Simulation summary

tungsten bronze K₂LaNb₅O₁₅, -2.4% biaxial strain in the (001) plane by DFT-r2SCAN -> me* 0.73 m_0
tetragonal RuNi₃Cu₃ [I4mm, #107] by DFT-PBEsol -> heat of formation 0.12 eV/atom
monoclinic VAu [P2₁/m, #11] by DFT-PBEsol -> theoretical energy band gap 0.00 eV
Ga3As2Se [P-3m1] by DFT-r2SCAN -> electronic density of states near the Fermi level (within about 0.2 eV) 0.319 states/eV per atom
matlockite-type PbFBr by DFT (LDA) (remark: doubtful: it includes the strain energy of another functional's geometry) -> relative total energy (Cmcm phase taken as zero) -83.89 meV atom⁻¹
rhombohedral Mn₂Fe₃Pt₃ [R3m, #160] by DFT-r2SCAN -> average volume per atom 14.1 Å³ per atom
KCaSbCl6 [P312] by DFT-HSE06 -> crystallographic density Dx 2.333 g/cc, average nearest-neighbour interatomic distance 2.731 Å, lattice constant a 7.058 Å, average of the 6 shortest interatomic distances from the K site 3.214 Å
orthorhombic W₃TaS₆Te₂ [Imm2, #44] by r²SCAN-L (remark: doubtful: it includes the strain energy of another functional's geometry) -> heat of formation -0.75 eV/atom
Rb2CdPbTe4 [I-42m] by TPSSh -> average volume per atom 37.7 Å³ per atom
monoclinic CoTi₂Se₄ [C2/m, #12] by DFT-PBEsol -> average volume per atom 17.2 Å³ per atom
tetragonal Fe₃Pd₅ [P4/mmm, #123] by DFT-PBEsol -> lattice constant a 2.702 Å, c lattice constant 14.86 Å, crystallographic density Dx 10.71 g/cc, average nearest-neighbour interatomic distance 2.612 Å, minimum first-shell distance around Fe 2.606 Å, distance from Fe to its farthest first-shell neighbor 2.702 Å
monoclinic ZnCdHg₃S₂Te₃ [Pm, #6], -0.5% biaxial strain in the (001) plane by SOGGA -> total energy per atom referenced to zero strain 0.424 meV atom⁻¹, avg. in-plane stress (+ = tension) -0.414 GPa
orthorhombic MgHgTe₂ [Pmn2₁, #31], +1.5% uniaxial strain along [010] by DFT-HSE06 -> theoretical energy band gap 1.30 eV
orthorhombic FeSnPb [Ima2, #46], on the lattice of RuSnPb by DFT-HSE06 -> theoretical energy band gap 0.00 eV
cubic TaIrGe [P4̄3m, #215] by DFT-PBEsol -> electronic density of states near the Fermi level (within about 0.4 eV) 0.441 states/eV per atom, Hill shear modulus 56.12 GPa, modulus of elasticity (Hill average) 152.0 GPa, frequency of the highest optical mode at Γ in the computed cell 231.7 cm^-1, relative energy E_rel (reference: F4̄3m ordering) 293.4 meV atom⁻¹, νH 0.354
cubic Li₂CdSn [F4̄3m, #216] by SevenNet-0 (machine-learned potential) (remark: without LO-TO splitting) -> highest Γ-point phonon frequency 241 cm^-1